First-principles data

TiCo2Al (P4/mmm), (110) surface, 8.3 Å film; PBE; WF: 4.50 eV